Computed values

We ran DFT-r2SCAN on a neutral Sc vacancy in KScSe2 (R-3m) (Sc-rich) and found that its E_form is 8.31 eV.
We ran r2SCAN+U on a neutral O vacancy in CoAl3O6 (R3) (O-rich) and found that its E_form is 5.24 eV.